{"compound": "HgAt", "space_group": "F-43m, cubic", "method": "PBEsol", "calculated band gap [eV]": 0.00}
{"compound": "Ti4NiAg", "space_group": "P4/mmm, tetragonal", "method": "r²SCAN+rVV10", "formation energy [eV per atom]": -0.18}
{"compound": "TaWTiRu", "space_group": "F-43m, cubic", "method": "LDA", "formation energy [eV per atom]": -0.14}
{"compound": "YMnRuP2", "space_group": "I-4m2", "method": "PBEsol", "volume [Å³ per atom]": 14.6}